DFT results

Q: What does r2SCAN+D3(BJ)-ATM give for Cs2LiTlCl6 in No. 225?
A: The mean atomic volume is 28 Å³ per atom.

Task: estimate the PBEsol result for CdZn6S7 in No. 160.
Answer: bulk modulus B 75 GPa